DFT results

According to r²SCAN+U, ZnCr2O4 [Fd-3m] has a r2SCAN+U thermal pressure coefficient at 300 K of 2.90 MPa/K.